First-principles data

Task: estimate the r2SCAN-D4//PBE0-D3(BJ) result for the gas-phase reaction GeMe3(CH2tBu) → GeMe3 + CH2tBu.
Answer: bond dissociation enthalpy, ΔH_298 293.5 kJ mol⁻¹

Q: What does PBE0-D3(BJ) give for the gas-phase reaction HfCp2(NMe2)2 → HfCp2(NMe2) + NMe2 (remark: not checked against measurements)?
A: The bond dissociation enthalpy, ΔH_298 is 293.0 kJ mol⁻¹ and the ΔS_rxn at 298 K and 1 bar is 201 J/(mol K).